| Formula | Case | Method | Remark | Result |
|---|---|---|---|---|
| T-phase (P42/nmc) ZrO2 (101) film with 6 layers of metal ions and vacuum on both sides | indexed on a 3.6 × 3.6 × 5.2 Å cell, bare, doped with 1 N for O and 1 F for O per 45 Å² cell, dopants in the second cation layer | one-shot HSE06 on r2SCAN+rVV10 orbitals and geometries | not checked against measurements | E_sol(N), HF and NH3 consumed, H2O released 1.479 eV per N |
| a free-standing (100) film of 6 cation layers cut from β (C2/m) Ga2O3 | indexed on a 12.2 × 3.0 × 5.8 Å cell, 2×1 cell, bare, doped with 2 N for O and 1 O vacancy per 35 Å² cell, dopants in the middle layers | r2SCAN+rVV10 | not checked against measurements | nitrogen incorporation energy with uptake of NH3 and release of H2O 2.400 eV per N; absolute difference in vacuum-level step between the doped and undoped films 1.26 eV |
| a free-standing (110) film of 6 cation layers cut from rutile (P42/mnm) TiO2 | 2×1 cell, bare, doped with 2 N for O and 1 O vacancy per 38 Å² cell, dopants in the middle layers | one-shot HSE06 on r2SCAN+rVV10 orbitals and geometries | not checked against measurements | nitrogen incorporation energy with uptake of NH3 and release of H2O 2.672 eV per N |
| substrate-free HfO2 film 6 cation layers thick, cut parallel to the (-111) plane of the monoclinic P21/c crystal | with 2 H2O taken up on each face, doped with 2 N for O and 1 O vacancy per 44 Å² cell, dopants in the second cation layer | LDA on r2SCAN+rVV10 geometries | not checked against measurements | nitrogen incorporation energy with uptake of NH3 and release of H2O 3.186 eV per N |